Simulation summary

At the optPBE-vdW level, AuMg2GaO4 (I-42m, No. 121) shows a volume of 13 Å³ per atom.

According to r²SCAN, CsYTe2 (R3m) has a volume of 40 Å³ per atom.

According to rVV10, InGaTe2 (P3m1) (-1.2% biaxial strain in the (0001) plane) has a volume of 34 Å³ per atom.

At the GGA-PBEsol level, WTiSi3C5 (P3m1, No. 156) (-1.6% uniaxial strain along [11-20]) shows a volume of 11 Å³ per atom.